According to HSE06, Ag$_{\mathrm{Ca}}$ in K2NiF4-type C2S (space group I4/mmm, #139) (1 out of 10) (remark: doubtful: it includes the strain energy of another functional's geometry) has a substitution energy E$_{sub}$ of 8.0 eV.
According to PBEsol, Sb$_{\mathrm{Zr}}$ in reidite (zirconium orthosilicate) (space group I4$_{1}$/a, #88) (1 out of 4) (remark: doubtful) has a substitution energy E$_{sub}$ of 7.9 eV.
According to rVV10, N$_{\mathrm{S}}$ (site 1 of 2) in Hf3 S2 Se6 Zr1 (space group P3m1, #156) (1 out of 8) (remark: doubtful) has a substitution energy E$_{sub}$ of 1.4 eV.
According to PET-MAD-S 1.6 (machine-learned potential), Mg$_{\mathrm{Zn}}$ in Cu1 Pt9 Zn2 (space group P4/mmm, #123) (1 out of 8) has a substitution energy E$_{sub}$ of -1.0 eV.